* C15 TiCo2 (Fd-3m), Sc substituting for Co, 1 in 16: DFT-LDA (remark: doubtful: it includes the strain energy of another functional's geometry) substitutional energy 1.44 eV
* Cs2TaBrI5 (I4mm), Te-on-Br substitution (TeBr), 1 in 4: OFR2 (remark: doubtful: it includes the strain energy of another functional's geometry) substitutional energy 1.09 eV
* TlAu3O6 (C2/m), Pb substituting for Au (site 2 of 2), 1 in 9: HSE06 hybrid DFT (remark: doubtful: it includes the strain energy of another functional's geometry) substitutional energy -0.61 eV
* In3Ga5P2As6 (P1), Si-on-In substitution (SiIn) (site 3 of 3), 1 in 6: PET-OMAD-S (machine-learned potential) substitutional energy 0.18 eV
* Ta3RhCo8 (P2/m), vanadium-on-Ta substitution (next to 12 Co), 1 in 6: PET-OMat-S (machine-learned potential) substitutional energy 0.49 eV
* Ag7Sn (Fm-3m), Pb-on-Sn substitution (PbSn), 1 in 4: SevenNet-0 (machine-learned potential) substitutional energy 0.43 eV
* Pb4SnSeTe4 (R-3m), Ge-on-Sn substitution (GeSn), 1 in 4: optPBE-vdW (remark: doubtful: it includes the strain energy of another functional's geometry) substitutional energy 0.59 eV
* D022 Pd3In, Al-on-In substitution (AlIn), 1 in 8: BEEF-vdW (remark: doubtful: it includes the strain energy of another functional's geometry) substitutional energy -0.49 eV
* 1T-titanium disulfide, Pt-on-Ti substitution (PtTi), 1 in 9: vdW-DF-cx (remark: doubtful: it includes the strain energy of another functional's geometry) substitutional energy 3.65 eV
* ordered ZnSe0.8Te0.2 (Cm), Fe-on-Zn substitution (FeZn) (next to 3 Se and 1 Te), 1 in 15: r²SCAN+rVV10 substitutional energy 1.26 eV
* Ga6Al2P7Sb (P1), Mg substituting for Al (next to 2 P and 2 Sb), 1 in 4: r2SCAN meta-GGA substitutional energy 0.48 eV
* Mg4IrPtAl2 (P-6m2), Pd substituting for Pt, 1 in 4: PET-MAD-S 1.6 (machine-learned potential) substitutional energy 0.99 eV